{"formula": "monoclinic NaPbBiS3", "sg": "P21/m", "xc": "r2SCAN+rVV10 shifted to the HSE06 gap", "calculated absorption onset relative to the band gap [eV]": 0.49, "direct absorption edge (α = 10 μm⁻¹) [eV]": 2.70, "coefficient of direct absorption for 589 nm light [per μm]": 0.84, "photovoltaic efficiency limit of a 0.5 μm film from direct optical transitions [%]": 16.7}
{"formula": "tetragonal Y2MgZn3Ga4", "sg": "P-4m2", "xc": "DFT-r2SCAN", "ε′(633 nm)": -3.4, "imaginary permittivity ε″ at 633 nm": 27}
{"formula": "monoclinic CoP4O12", "sg": "C2/c", "xc": "r2SCAN+U", "average Bader volume per Co atom [Å^3]": 7.4, "average Bader volume per P atom [Å^3]": 2.9, "average Bader volume per O atom [Å^3]": 15.7}
{"formula": "monoclinic LaTa2O5N", "sg": "Pc", "xc": "DFT-r2SCAN", "heat of formation [eV atom⁻¹]": -3.04}
{"formula": "La2Pd2Cu3", "sg": "C2/m", "xc": "DFT-r2SCAN", "bulk modulus K [GPa]": 74}
{"formula": "tetragonal Ba2Gd2O5", "sg": "P4mm", "xc": "DFT-r2SCAN", "average net Bader charge per Ba atom [e]": 1.53, "average net Bader charge per Gd atom [e]": 2.03, "average net Bader charge per O atom [e]": -1.43}
{"formula": "tetragonal Ti3S", "sg": "I-4", "xc": "DFT-r2SCAN", "mean atomic volume [Å³ per atom]": 14.9}
{"formula": "Na2MgThS4", "sg": "P2/m", "xc": "DFT-r2SCAN", "Mg-site Vzz [×10²¹ V/m²]": -0.33, "magnesium electric field gradient (EFG) asymmetry parameter": 0.51, "magnitude of the Mg quadrupole coupling constant [MHz]": 1.59, "highest nuclear quadrupole resonance frequency of magnesium [MHz]": 0.457, "Th-site Vzz [×10²¹ V/m²]": -14.4, "thorium electric field gradient (EFG) asymmetry parameter": 0.94}
{"formula": "C12H10Cl2HgN2O4", "sg": "P-1", "xc": "r2SCAN+rVV10", "effective mass of holes in the a direction [m0]": 0.72}
{"formula": "cubic Y7In", "sg": "Fm-3m", "xc": "DFT-r2SCAN", "intensity reflection coefficient at 450 nm [%]": 46, "intensity reflection coefficient at 550 nm [%]": 53, "intensity reflection coefficient at 633 nm [%]": 63, "intensity reflection coefficient at 650 nm [%]": 65}
{"formula": "orthorhombic Ca2AuZn", "sg": "Amm2", "xc": "DFT-r2SCAN", "remark": "metallic, and in good metals electrons carry most of the heat", "Pugh's ductility index (B/G)": 2.53, "compressional wave velocity [km s⁻¹]": 3.45, "transverse sound velocity [km s⁻¹]": 1.75, "average speed of sound [km s⁻¹]": 1.97, "ΘD [K]": 199, "amorphous limit of the lattice thermal conductivity [W/mK]": 0.45}
{"formula": "BaAg2SiSe2S2", "sg": "C2", "xc": "r2SCAN+rVV10 shifted to the HSE06 gap", "calculated absorption onset relative to the band gap [eV]": 1.34, "direct absorption edge (α = 10 μm⁻¹) [eV]": 3.39, "coefficient of direct absorption for 589 nm light [per μm]": 0.12, "photovoltaic efficiency limit of a 0.5 μm film from direct optical transitions [%]": 5.9}